First-principles data

Within r²SCAN+rVV10, Ti₃AlC (100) [Pm3̄m] on top of NiSi (001) [Pnma] is found to have a separation work of 3.31 J/m^2, a shortest nearest-neighbor distance across the interface of 1.87 Å and a contact potential of -0.19 eV. ZrSi (111) with a Mg (0001) overlayer was studied in r²SCAN+rVV10, where its ideal work of separation (W_sep) equals 1.73 J/m^2, its work of adhesion (capped at twice the metal surface energy) equals 1.33 J/m^2, its contact angle (CA) equals 0 deg and its interfacial spacing d equals 1.60 Å. TaGe₂ (0001) [P6₂22] on top of InGaSb₂ (100) [P4̄m2] [zincblende (110)] was studied in r²SCAN+rVV10 (remark: this method failed a lab check: work of separation), where its separation work equals 1.21 J/m^2. Within r²SCAN+rVV10, C (0001) [P6₃/mmc] on top of TeO₂ (100) [P4₁2₁2] (remark: this method failed a lab check: work of separation) is found to have a separation work of 0.23 J/m^2. HoRh (111) [Pm3̄m] on top of MoS₂ (0001) [P6₃/mmc] was studied in r²SCAN+rVV10 (remark: this method failed a lab check: work of separation), where its separation work equals 1.44 J/m^2. Within r²SCAN+rVV10, P-31m PbSb2O6(10-11) on Pmc21 InGaN2(110) [wurtzite (10-10)] is found to have a separation work of 1.25 J/m^2, a shortest nearest-neighbor distance across the interface of 1.94 Å and an interface dipole of 0.49 eV. Cr₅B₃ (001) [I4/mcm] on top of BaI₂ (100) [Pnma] was studied in r²SCAN+rVV10 (remark: this method failed a lab check: work of separation), where its separation work equals 1.25 J/m^2. MgCO₃ (101̄4) with a La (111) overlayer was studied in r²SCAN+rVV10 (remark: this method failed its lab check), where its ideal work of separation (W_sep) equals 0.64 J/m^2, its work of adhesion (capped at twice the metal surface energy) equals 0.64 J/m^2 and its contact angle (CA) equals 104 deg. LaH₂ (111) [Fm3̄m] on top of KTbS₂ (0001) [R3̄m] was studied in r²SCAN+rVV10 (remark: this method failed a lab check: work of separation), where its separation work equals 0.25 J/m^2. SrZnF₄ (112) [I4₁/a] on top of YOF (011̄2) [R3̄m] was studied in r²SCAN+rVV10, where its separation work equals 1.50 J/m^2, its shortest nearest-neighbor distance across the interface equals 1.93 Å and its interface dipole equals 0.42 eV. Within r²SCAN+rVV10, Pnma YAlO3(110) on P212121 GeF2(101) is found to have a separation work of 1.74 J/m^2, a shortest nearest-neighbor distance across the interface of 1.80 Å and an interface dipole of -0.96 eV. Within r²SCAN+rVV10, P-6m2 TaN(11-20) on P-3m1 Ti2O(0001) is found to have a separation work of 4.93 J/m^2, a shortest nearest-neighbor distance across the interface of 2.27 Å and a contact potential of -0.16 eV. TaO₂ (110) [P4₂/mnm] on top of InGaAs₂ (100) [P4̄m2] [zincblende (110)] was studied in r²SCAN+rVV10 (remark: this method failed a lab check: work of separation), where its separation work equals 0.86 J/m^2. R-3m Bi2Se3(0001) on Pm-3m SrZrO3(100) was studied in r²SCAN+rVV10, where its separation work equals 0.41 J/m^2, its shortest nearest-neighbor distance across the interface equals 3.01 Å and its interface dipole equals 0.12 eV. Within r²SCAN+rVV10, I4/mcm KN3(001) on I4/mmm Sr2TiO4(001) is found to have a separation work of 0.42 J/m^2, a shortest nearest-neighbor distance across the interface of 2.71 Å and an interface dipole of 0.83 eV. Within r²SCAN+rVV10, P-4m2 HgCdTe2(100) [zincblende (110)] on Pnma Ca3SiO(001) is found to have a separation work of 1.54 J/m^2, a shortest nearest-neighbor distance across the interface of 2.49 Å and an interface dipole of 2.14 eV.